low-cristobalite SiO2(101) carrying 4.9 surface-bound Cl per nm², reaction Mo(PhEt)2 → Mo(PhEt)* + PhEt (Mo(PhEt)2 = bis(ethylbenzene)molybdenum), 1.63 nm² supercell / optB88-vdW//r2SCAN+rVV10 (remark: r2SCAN+rVV10 missed its lab check on barriers; a higher saddle may lie on the way; a lower path may exist) / E_TS − E_IS, with the adsorbed state as initial state (IS) 2.42 eV / transition-state energy relative to the separated reactants 1.54 eV
hydroxylated monoclinic HfO2(-111), with 2.3 terminal OH and 2.3 bridging OH per nm², reaction O-H* + HfCp(NMe2)3 → O-Hf(NMe2)3* + CpH (HfCp(NMe2)3 = (cyclopentadienyl)tris(dimethylamido)hafnium), 1.31 nm² cell / rev-vdW-DF2//r2SCAN+rVV10 (remark: r2SCAN+rVV10 missed its lab check on barriers; a lower path may exist) / E_TS − E_IS, with the adsorbed state as initial state (IS) 1.02 eV / transition-state energy relative to the separated reactants -0.04 eV
La2O3(0001) (hexagonal, hydroxylated, 10.0 OH/nm²), reaction O-H* + MoF6 → O-MoF5* + HF (with that O pulled off the surface in the product's settled form), 1.20 nm² supercell / r2SCAN+rVV10 (remark: this method missed its lab check on barriers; a higher saddle may lie on the way; an unconfirmed saddle; includes a surface proton's move; the slab has a lower form; the surface has many forms, and lower ones may exist) / E_TS − E_IS, with the adsorbed state as initial state (IS) 1.70 eV
bare TiN(100) slab, reaction Ru(tmm)(CO)3 → Ru(tmm)(CO)2* + CO* (Ru(tmm)(CO)3 = tricarbonyl(trimethylenemethane)ruthenium) at a full inhibitor layer of butanoic acid (bound by nPrCOOH → C4H7O2* + ½ H2; 5.6 per nm²), 1.78 nm² supercell / r2SCAN+rVV10 (remark: not checked against measurements; from a constrained structure, not a true saddle; its electronic state is in doubt) / E_TS − E_IS, with the adsorbed state as initial state (IS) 4.70 eV
clean c-TaN(100), distorted, reaction Mo(C6H6)2 → Mo(C6H6)* + C6H6*, 1.54 nm² supercell / optB88-vdW//r2SCAN+rVV10 (remark: r2SCAN+rVV10 missed its lab check on barriers; a lower, reacted state exists; a structure isn't fully relaxed; from a constrained structure, not a true saddle; its electronic state is in doubt; the ideal slab's distortion is peculiar to this cell) / E_TS − E_IS, with the adsorbed state as initial state (IS) -0.17 eV
clean Pt(111), reaction C4H10O3P* + H2O → BuPO3H2 + OH* at a full inhibitor layer of butylphosphonic acid (bound by BuPO3H2 → PC4H10O3* + ½ H2; 4.8 per nm²), 1.67 nm² supercell / RPBE//r2SCAN+rVV10 (remark: r2SCAN+rVV10 missed its lab check on layers' densities and losses; a higher saddle may lie on the way) / E_TS − E_IS, with the adsorbed state as initial state (IS) 1.66 eV / transition-state energy relative to the separated reactants 2.01 eV
clean W(110), reaction WF6 → WF5* + F* at a full inhibitor layer of acetic acid (bound by AcOH → C2H3O2* + ½ H2; 7.4 per nm²), less one molecule per cell,, 1.48 nm² supercell / optB88-vdW//r2SCAN+rVV10 (remark: not checked against measurements; from a constrained structure, not a true saddle; the adsorbed precursor is ionized, so this holds only at about one per cell; the inhibitors move aside, over an unknown barrier) / E_TS − E_IS, with the adsorbed state as initial state (IS) 2.33 eV
wurtzite CoO(0001) with 5.7 bridging OH per nm² (a model of cobalt's native oxide), carrying the product of Ru(dmbd)(CO)3 → Ru(dmbd)(CO)2* + CO, reaction Ru(dmbd)(CO)2* + H2 → Ru(dmbd)(CO)2(H2) (which leaves the surface), 1.40 nm² supercell / rev-vdW-DF2//r2SCAN+rVV10 (remark: not checked against measurements; this method nearly closes the oxide's gap) / E_TS − E_IS, with the adsorbed state as initial state (IS) 1.02 eV / transition-state energy relative to the separated reactants 0.95 eV
amorphous Ta2O5 (4.7 OH/nm²) after O-H* + RuCpEt(CO)2 → O-Ru(C5H5)(CO)2* + C2H6, reaction Ru(C5H5)(CO)2* + H2 → RuH(CO)2* + CpH, 1.27 nm² supercell / ωB97M-V//r2SCAN+rVV10 (remark: not checked against measurements; a higher saddle may lie on the way; one patch of a glass that a learned potential made; the slab has a lower form) / E_TS − E_IS, with the adsorbed state as initial state (IS) 1.35 eV / transition-state energy relative to the separated reactants 1.25 eV
clean Co(0001), reaction C4H10O3P* + H2O → BuPO3H2 + OH* at a full inhibitor layer of butylphosphonic acid (bound by BuPO3H2 → PC4H10O3* + ½ H2; 5.4 per nm²), 1.47 nm² supercell / rev-vdW-DF2//r2SCAN+rVV10 (remark: r2SCAN+rVV10 missed its lab check on layers' densities and losses; a lower path may exist; a structure isn't fully relaxed) / E_TS − E_IS, with the adsorbed state as initial state (IS) 0.92 eV / transition-state energy relative to the separated reactants 0.92 eV
bare β-Mo2N(001), reaction MoCl5 → MoCl4* + Cl*, 1.44 nm² supercell / optB88-vdW//r2SCAN+rVV10 (remark: r2SCAN+rVV10 missed its lab check on barriers; its electronic state is in doubt; r2SCAN+rVV10's magnetism here may be an artefact; the slab has a lower form) / E_TS − E_IS, with the adsorbed state as initial state (IS) 0.30 eV / transition-state energy relative to the separated reactants -6.12 eV
β-Si3N4(0001) with 6.0 OH and 6.0 NH per nm², carrying the product of O-H* + Ru(PhEt)(Et-chd) → O-Ru(PhEt)(Et-chd·H)*, reaction Ru(PhEt)(Et-chd·H)* + H2 → RuH(PhEt)(Et-chd·H)* + H* (with that H on an atom that held the fragment), 1.50 nm² supercell / optB88-vdW//r2SCAN+rVV10 (remark: not checked against measurements; a lower path may exist; the slab has a lower form) / E_TS − E_IS, with the adsorbed state as initial state (IS) 0.88 eV / transition-state energy relative to the separated reactants 0.75 eV
4H-SiC(0001), with one H on each top Si atom, reaction Si-H* + Hf(NEtMe)4 → Si-NEtMe* + HfH(NEtMe)3 (Hf(NEtMe)4 = tetrakis(ethylmethylamido)hafnium), 1.56 nm² cell / optB88-vdW//r2SCAN+rVV10 (remark: r2SCAN+rVV10 missed its lab check on barriers; a lower path may exist; on the hexagonally stacked one of this polytype's two terraces) / E_TS − E_IS, with the adsorbed state as initial state (IS) 2.66 eV / transition-state energy relative to the separated reactants 1.76 eV
germanium (100) surface, 2×1 dimer reconstruction, with one hydrogen atom on each dimer atom, reaction Ge-H* + MoCl5 → Ge-MoCl4* + HCl, 1.28 nm² supercell / rev-vdW-DF2//r2SCAN+rVV10 (remark: r2SCAN+rVV10 missed its lab check on barriers; an electron probably moves on adsorption) / E_TS − E_IS, with the adsorbed state as initial state (IS) 0.53 eV
(0001)-oriented wurtzite ZnO with a hydroxyl-terminated surface carrying 5.6 bridged OH groups/nm², reaction [C6H5N]H* + MoCl5 → [C6H5N]MoCl4* + HCl at a full inhibitor layer of aniline (bound by aniline + OH* → C6H6N* + H2O; 4.9 per nm²), 1.44 nm² supercell / r2SCAN+rVV10 (remark: not checked against measurements; from a constrained structure, not a true saddle; the adsorbed precursor is ionized, so this holds only at about one per cell; the polar slab has an unscreened field) / E_TS − E_IS, with the adsorbed state as initial state (IS) 4.16 eV
amorphous Al2O3 with 7.2 OH per nm², carrying the product of O-H* + MoCp2H2 → O-MoH2(C5H5)* + CpH, reaction MoH2(C5H5)* + H2 → MoH3(C5H5)* + H* (with that H on an atom that held the fragment), 1.11 nm² cell / rev-vdW-DF2//r2SCAN+rVV10 (remark: not checked against measurements; one patch of a glass that a learned potential made; the slab has a lower form) / E_TS − E_IS, with the adsorbed state as initial state (IS) 1.15 eV / transition-state energy relative to the separated reactants 1.05 eV / ΔE_r for forming the adsorbed products from the non-interacting reactants 0.56 eV
Si0.5Ge0.5(100)(2×1) at 1 ML H coverage (one H on each dimer atom), reaction Ge-H* + SiH3Cl → Ge-Cl* + SiH4, 1.22 nm² supercell / rev-vdW-DF2//r2SCAN+rVV10 (remark: r2SCAN+rVV10 missed its lab check on barriers; one random arrangement of the alloy) / E_TS − E_IS, with the adsorbed state as initial state (IS) 1.41 eV / transition-state energy relative to the separated reactants 1.14 eV
Cu2O(100) with 5.6 bridging OH per nm² (a model of copper's native oxide), carrying the product of O-H* + CoCp2 → O-Co(C5H5)* + CpH, reaction Co(C5H5)* + H2 → CoH(C5H5)* + H* (with that H on an atom that held the fragment), 1.43 nm² supercell / HSE06-D3(BJ)//r2SCAN+rVV10 (remark: not checked against measurements; a bond of the adsorbed molecule is much longer than in the gas; a spin crossing wasn't calculated; the precursor's own reaction is doubtful) / E_TS − E_IS, with the adsorbed state as initial state (IS) 0.39 eV
AlN(0001) with 3/4 ML NH2 and 1/4 ML NH3 on the top-layer Al atoms, reaction Mo(PhEt)2 → Mo(PhEt)* + PhEt (Mo(PhEt)2 = bis(ethylbenzene)molybdenum), 1.00 nm² supercell / rev-vdW-DF2//r2SCAN+rVV10 (remark: r2SCAN+rVV10 missed its lab check on barriers; a higher saddle may lie on the way; a lower path may exist; an unconfirmed saddle; the polar slab has an unscreened field) / E_TS − E_IS, with the adsorbed state as initial state (IS) 1.98 eV
OH-terminated disordered RuO2 layer on Ru(0001) at 3.8 OH/nm², modelling native ruthenium oxide, reaction RuCpEt(CO)2 → C9H9O2Ru* + H* (by C-H scission; RuCpEt(CO)2 = dicarbonyl(cyclopentadienyl)(ethyl)ruthenium), 1.57 nm² supercell / RPBE//r2SCAN+rVV10 (remark: r2SCAN+rVV10 missed its lab check on barriers; its electronic state is in doubt; one patch of a glass that a learned potential made) / E_TS − E_IS, with the adsorbed state as initial state (IS) 0.51 eV / transition-state energy relative to the separated reactants 1.00 eV
bare Cu(110), reaction Ru(EtCp)2 → Ru(EtCp)* + EtCp* (Ru(EtCp)2 = bis(ethylcyclopentadienyl)ruthenium), 1.08 nm² cell / RPBE//r2SCAN+rVV10 (remark: r2SCAN+rVV10 missed its lab check on barriers; crowded by its periodic images; the saddle covers only part of the step) / E_TS − E_IS, with the adsorbed state as initial state (IS) 1.85 eV
native oxide of molybdenum, modeled as amorphous MoO3 with 4.1 OH per nm², reaction [C5H4N]H* + HfCl4 → [C5H4N]HfCl3* + HCl at a full inhibitor layer of pyridine (bound by pyridine → C5H4N* + H*; 2.0 per nm²), 1.46 nm² supercell / rev-vdW-DF2//r2SCAN+rVV10 (remark: not checked against measurements; from a constrained structure, not a true saddle; its electronic state is in doubt; one patch of a glass that a learned potential made) / E_TS − E_IS, with the adsorbed state as initial state (IS) 1.96 eV
clean Ir(111), reaction RuCp2 → C10H9Ru* + H* (by C-H scission; RuCp2 = bis(cyclopentadienyl)ruthenium), 1.02 nm² supercell / RPBE//r2SCAN+rVV10 (remark: r2SCAN+rVV10 missed its lab check on barriers; a higher saddle may lie on the way; crowded by its periodic images; the adsorbed molecule has a nearly broken bond) / E_TS − E_IS, with the adsorbed state as initial state (IS) 1.50 eV
bare Mo(110), reaction C2H5* + H2 → C2H6 + H* at a full inhibitor layer of iodoethane (bound by EtI → C2H5* + I*; 2.6 per nm²), 1.54 nm² cell / r2SCAN+rVV10 (remark: this method missed its lab check on layers' densities and losses; a lower path may exist; the saddle may be that of another motion) / E_TS − E_IS, with the adsorbed state as initial state (IS) 0.49 eV / transition-state energy relative to the separated reactants 0.43 eV / maximum barrier from a local minimum on the reaction path 1.43 eV